Computed values

Formula; Symmetry; Case; Theory; Remark; Result
MnB2TiO6; R-3; neutral H interstitial, 40-atom cell; GGA-PBEsol; -; "total spin moment per cell 21 Bohr magnetons; maximum local spin moment 4.214 Bohr magnetons"
ScIn7N8; C2/m; neutral N vacancy (site 1 of 4), 32-atom cell, from the pure elements; GGA-PBEsol; -; formation energy E_f 1.94 eV
Au2IrMg3; P4/mmm, No. 123; -; r2SCAN+SOC; doubtful: it includes the strain energy of another functional's geometry; heat of formation -0.52 eV/atom
AuKC2 (110); P4/mmm, No. 123; t_film = 12.0 Å; optB88-vdW; -; ionization potential 5.18 eV
Al3Pd; Pnma, No. 62; -; optB88-vdW; -; D(E) averaged from about 0.4 eV below to about 0.4 eV above EF 0.264 states/eV per atom
Sr7Ba2 (10-11); P-3m1, No. 164; t_film = 10.5 Å; r²SCAN; -; surface energy γ 0.39 J m-2
TiMoNi2Al4; Pmm2; Mn substituting for Mo, 1 in 4; GGA-PBEsol; -; "D(E) averaged from about 0.4 eV below to about 0.4 eV above EF 0.693 states/eV per atom; electron spin polarization in an energy window around EF -4.27 %; total spin moment per cell 1.086 Bohr magnetons; maximum local spin moment 1.984 Bohr magnetons"
In6P2AsSb3; Pmm2, No. 25; lead at the indium position (site 6 of 6), 1 of 12 replaced; r²SCAN; -; "lattice parameter a 4.499 Å; unit cell dimension b 4.431 Å; c lattice constant 18.82 Å; average of the 4 shortest interatomic distances from the doping site 2.848 Å; volumetric strain based on volume per atom 1.808 %"